LiCu2InS4 (I-4, tetragonal) was studied in r2SCAN+rVV10, where its heat of formation equals -0.61 eV atom⁻¹.